Simulation summary

| crystal | symmetry | case | theory | result |
|---|---|---|---|---|
| monoclinic Li2TiCl6 | C2/m | (0 0 1) slab | DD-RSH-CAM, with the vacuum from r2SCAN+rVV10 | depth of the valence band maximum below the vacuum level from DD-RSH-CAM 9.67 eV; electron affinity (EA) from the DD-RSH-CAM hybrid functional 4.49 eV |
| tetragonal UV2Si2C | P4/mmm | - | DFT (r2SCAN) | D_calc 7.91 g/cc; formation energy with respect to competing phases -55 meV atom⁻¹; E_coh per atom 5.91 eV per atom; DOS(E_F) 0.61 per eV per atom |
| ZrNiH | Cmcm | (130) surface, no spin | r2SCAN+rVV10 | electron work function 4.0 eV |
| trigonal MgAu8 | P-31m | (0001) slab | DFT (r2SCAN) | E_surf 0.8 J m-2 |